Calculated properties

crystal; space group; functional; largest local magnetic moment (spin contribution) [μB]
trigonal Fe4SiO7; P3; PBE+U; 4.240